1. Hf4ZrS10 (C2/m), sheet, 2 layers: rev-vdW-DF2 VBM depth below vacuum 6.5 eV
2. Ga4AlAsSb4 (Cm), (010) surface plane, 4.3 Å film: LDA VBM depth below vacuum 5.0 eV
3. Cs2PbZn2S4 (C2/m), (010) surface, 8.1 Å film: r²SCAN VBM depth below vacuum 4.3 eV
4. SnHfSe3 (P21/m), two-dimensional crystal, 2 layers: HSE VBM depth below vacuum 5.1 eV
5. Ba2SrS3 (Immm), (001) surface plane, 13.2 Å film: GGA-PBEsol VBM depth below vacuum 3.8 eV
6. Ga3N2P (C2), (100) surface plane, 5.1 Å film: GGA-PBEsol VBM depth below vacuum 5.5 eV
7. CaZnSbH (R-3m), (11-20) surface plane, 6.5 Å film: r²SCAN VBM depth below vacuum 4.3 eV
8. ordered PbS0.25Se0.75 (C2/m), (010) surface plane, 10.7 Å film: HISS VBM depth below vacuum 5.0 eV
9. SrLaAgSTe2 (Cmcm), (010) surface, 21.6 Å film: WC VBM depth below vacuum 3.7 eV
10. Hf2ZrSe4Te2 (Cm), two-dimensional crystal, 1 layer: r²SCAN+D3(BJ) VBM depth below vacuum 5.2 eV
11. CaH2F4 (Fddd), (010) surface, 7.5 Å film: r²SCAN VBM depth below vacuum 9.0 eV
12. rubidium calcium chloride (RbCaCl3) (P4/mbm), (101) surface plane, 6.5 Å film: GGA-PBEsol VBM depth below vacuum 5.9 eV